DFT (r2SCAN) gives an ordered alloy with antimony at a site fraction x = 1/16 on the tungsten sublattice of W (tungsten) (Im3̄m) (neutral W₁₅Sb supercell, space group Pm-3m, uniaxial tension along [100], transverse stresses relaxed) a length of the most stretched W–W bond at 0% tensile strain of 3.229 Å, a length of the most stretched W–W bond at 1% tensile strain of 3.265 Å, a length of the most stretched W–W bond at 2.5% tensile strain of 3.318 Å, a length of the most stretched W–W bond at 5% tensile strain of 3.408 Å, a length of the most stretched W–W bond at 7.5% tensile strain of 3.501 Å and a length of the most stretched W–W bond at 10% tensile strain of 3.594 Å.